{"compound": "HfTiS3Se", "space_group": "Cm, #8", "method": "HSE06+D3(BJ)", "remark": "doubtful: it includes the strain energy of another functional's geometry", "formation energy per atom [eV per atom]": -1.60}
{"compound": "La4TaAs2Te", "space_group": "P2/m, #10", "method": "DFT-PBEsol", "formation energy per atom [eV per atom]": -0.68}
{"compound": "Ag7Ni2", "space_group": "I4/mmm, #139", "method": "PET-OMat-S (machine-learned potential)", "formation energy per atom [eV per atom]": 0.12}
{"compound": "Mn2Co4AlGe", "space_group": "P4/mmm, #123", "method": "DFT-PBEsol", "formation energy per atom [eV per atom]": -0.33}